- monoclinic N6Y5Zr(010) surface (C2/m), 5.1 Å slab: SevenNet-0 (machine-learned potential) surface energy 1.9 J/m2
- monoclinic Au2In7Sr3(100) surface (C2/m), 10.0 Å slab: PET-MAD-S 1.6 (machine-learned potential) surface energy 0.6 J/m2
- monoclinic CdClO2Sb(110) surface (P2_1/m), 9.9 Å slab: r2SCAN surface energy 0.4 J/m2
- tetragonal NaPoSe2(101) surface (I4_1/amd), 5.3 Å slab: PBEsol surface energy 0.3 J/m2